DFT results

We ran r²SCAN+rVV10 on orthorhombic Na2 Pd1 Se2(021) [Cmc2$_1$] and found that its surface energy γ is 0.50 J/m2. When monoclinic Al3 Ga1 Ge2 W3(201) [C2] is calculated with DFT-r2SCAN, the surface energy γ is 1.92 J/m2. We ran r²SCAN+rVV10 on cubic B1 Sc3 Sn1(100) [Pm$\bar{3}$m] and found that its surface energy γ is 1.58 J/m2. When ilmenite-type LiNbO$_3$(0001) [R$\bar{3}$] is calculated with DFT-r2SCAN, the surface energy γ is 0.33 J/m2.